First-principles data

Sc₃Ga₂AlN₆ (scandium gallium aluminum nitride) (space group P3m1) | PBE | ρ: 4.099 g/cm³ | average nearest-neighbor distance: 1.996 Å | a-axis length: 3.359 Å | c: 15.98 Å | mean bond length between the Ga site and its 4 nearest neighbours: 2.010 Å
Hf-Ag compound Hf₂Ag (space group I4/mmm) | LDA | ρ: 13.36 g/cm³ | average nearest-neighbor distance: 2.939 Å | a-axis length: 3.145 Å | mean bond length between the Hf site and its 12 nearest neighbours: 3.025 Å